DFT results

DFT-r2SCAN gives Rb2HgO2 (space group I4/mmm) a volumetric mass density of 5.50 g/cc, a decomposition energy ΔE_d (compound minus competing phases) of -248 meV per atom and a cohesive energy of 2.68 eV per atom.

r2SCAN+rVV10 gives β-BiKP₂Se₆ a volumetric mass density of 4.82 g/cc, a decomposition energy ΔE_d (compound minus competing phases) of -28 meV per atom and a cohesive energy of 3.17 eV per atom.

DFT-r2SCAN predicts that AlCuS₄Sn (space group #63) has a volumetric mass density of 3.96 g/cc, a decomposition energy ΔE_d (compound minus competing phases) of 119 meV per atom and a cohesive energy of 3.87 eV per atom. Measurements on AlCuS4Sn (α, cubic) find a density of 4.171 g/cm³ (calculated from X-ray cell).

r2SCAN+rVV10 predicts that NbI3 (space group C2/m) has a volumetric mass density of 5.36 g/cc and a decomposition energy ΔE_d (compound minus competing phases) of 38 meV per atom.

DFT-r2SCAN gives Cu₄MgY (space group #216) a volumetric mass density of 6.62 g/cc, a decomposition energy ΔE_d (compound minus competing phases) of -38 meV per atom, a cohesive energy of 3.79 eV per atom and a DOS at E_F of 0.39 per eV per atom.

DFT-r2SCAN gives Heusler Cu2ZrAl (space group Fm-3m) a volumetric mass density of 6.82 g/cc, a decomposition energy ΔE_d (compound minus competing phases) of 7 meV per atom, a cohesive energy of 4.66 eV per atom and a DOS at E_F of 0.30 per eV per atom.

DFT-PBE predicts that LaPd₂ (space group #227) has a volumetric mass density of 9.54 g/cc, a decomposition energy ΔE_d (compound minus competing phases) of 42 meV per atom, a cohesive energy of 4.67 eV per atom and a DOS at E_F of 0.40 per eV per atom.

DFT-r2SCAN predicts that Cu₂KS₄V (space group #40) has a volumetric mass density of 3.24 g/cc, a decomposition energy ΔE_d (compound minus competing phases) of -4 meV per atom and a cohesive energy of 4.11 eV per atom.

DFT-r2SCAN gives Se₆TaTl₃ (space group #5) a volumetric mass density of 6.43 g/cc, a decomposition energy ΔE_d (compound minus competing phases) of 43 meV per atom and a cohesive energy of 3.47 eV per atom.

DFT-PBE gives spinel Mg₂O₄Si a volumetric mass density of 3.45 g/cc, a decomposition energy ΔE_d (compound minus competing phases) of 75 meV per atom and a cohesive energy of 5.60 eV per atom. In experiments on Mg2O4Si (Fd-3m), the density is 3.58 g/cm³ (spinel).

r2SCAN+rVV10 gives Li2AgSb (space group F-43m) a volumetric mass density of 5.66 g/cc, a decomposition energy ΔE_d (compound minus competing phases) of 0 meV per atom and a cohesive energy of 2.79 eV per atom.

DFT-PBE gives Ag₂Cs₂Te₄Zr (space group #21) a volumetric mass density of 5.21 g/cc, a decomposition energy ΔE_d (compound minus competing phases) of -58 meV per atom and a cohesive energy of 3.30 eV per atom.

r2SCAN+rVV10 predicts that GeI (space group #164) has a volumetric mass density of 4.93 g/cc, a decomposition energy ΔE_d (compound minus competing phases) of 69 meV per atom, a cohesive energy of 2.92 eV per atom and a DOS at E_F of 0.04 per eV per atom.

DFT-PBEsol gives F₆Rb₃Y (space group #14) a volumetric mass density of 3.70 g/cc.

DFT-PBE gives W3Ir (space group Pm-3n) a volumetric mass density of 19.55 g/cc, a decomposition energy ΔE_d (compound minus competing phases) of 129 meV per atom, a cohesive energy of 8.15 eV per atom and a DOS at E_F of 0.95 per eV per atom.

DFT-r2SCAN gives Mg₃Ni₄O₈ (space group #166) a volumetric mass density of 5.06 g/cc and a cohesive energy of 4.97 eV per atom.

DFT-PBE gives AsPd₈Rh (space group #12) a volumetric mass density of 11.17 g/cc and a DOS at E_F of 1.41 per eV per atom.

r2SCAN+U gives FeInO3 (space group R3m) a volumetric mass density of 6.14 g/cc and a decomposition energy ΔE_d (compound minus competing phases) of 24 meV per atom.

r2SCAN+rVV10 predicts that InNaS₂ (space group #3) has a volumetric mass density of 4.09 g/cc, a decomposition energy ΔE_d (compound minus competing phases) of 40 meV per atom and a cohesive energy of 3.56 eV per atom.

r2SCAN+U predicts that Cr₂F₁₂K₃Mg₂ (space group #15) has a volumetric mass density of 3.24 g/cc, a decomposition energy ΔE_d (compound minus competing phases) of 17 meV per atom and a DOS at E_F of 0.09 per eV per atom.

r2SCAN+U predicts that La₂MnO₆Tc (space group #14) has a volumetric mass density of 6.72 g/cc and a decomposition energy ΔE_d (compound minus competing phases) of -43 meV per atom.

r2SCAN+U gives O₅U₂ (space group #12) a volumetric mass density of 9.81 g/cc. As measured, O5U2 (phase not stated) has a density of 8.33 g/cm³ (X-ray density, X-ray diffraction).

DFT-PBE predicts that TbMg7 (space group R-3m) (no spin) has a volumetric mass density of 2.84 g/cc and a DOS at E_F of 0.47 per eV per atom.

DFT-PBE gives CuSiTi (space group #189) a volumetric mass density of 5.57 g/cc, a cohesive energy of 4.97 eV per atom and a DOS at E_F of 0.77 per eV per atom.

r2SCAN+rVV10 predicts that α-GeTe (space group R3m) has a volumetric mass density of 6.12 g/cc, a decomposition energy ΔE_d (compound minus competing phases) of 24 meV per atom and a cohesive energy of 3.33 eV per atom. In experiments on it, the density is 6.14 g/cm³ and the cohesive energy is 589 kJ/mol (heats of formation).

DFT-r2SCAN gives AsO₃Tl (space group #148) a volumetric mass density of 5.88 g/cc, a decomposition energy ΔE_d (compound minus competing phases) of 34 meV per atom and a cohesive energy of 3.91 eV per atom.

r2SCAN+U+rVV10 predicts that scacchite (MnCl2) (space group R-3m) has a volumetric mass density of 3.05 g/cc and a decomposition energy ΔE_d (compound minus competing phases) of -522 meV per atom. Experiment gives it a density of 2.977 g/cm³ (C19).

DFT-r2SCAN predicts that LaO₆OsRa₂ (space group #186) has a volumetric mass density of 8.16 g/cc, a decomposition energy ΔE_d (compound minus competing phases) of 85 meV per atom and a cohesive energy of 5.75 eV per atom.

DFT-r2SCAN gives AlNaSi (space group #129) a volumetric mass density of 2.10 g/cc, a decomposition energy ΔE_d (compound minus competing phases) of -102 meV per atom, a cohesive energy of 3.26 eV per atom and a DOS at E_F of 0.13 per eV per atom.

DFT-PBE predicts that NRu₂SiSm (space group #63) has a volumetric mass density of 8.62 g/cc, a decomposition energy ΔE_d (compound minus competing phases) of 81 meV per atom and a DOS at E_F of 0.43 per eV per atom.

DFT-r2SCAN predicts that KNiCoSe3 (space group C2221) has a volumetric mass density of 4.54 g/cc, a decomposition energy ΔE_d (compound minus competing phases) of 76 meV per atom, a cohesive energy of 3.53 eV per atom and a DOS at E_F of 0.33 per eV per atom.

DFT-r2SCAN predicts that AuMnPd (space group #107) has a volumetric mass density of 12.60 g/cc, a cohesive energy of 3.96 eV per atom and a DOS at E_F of 0.257 per eV per atom.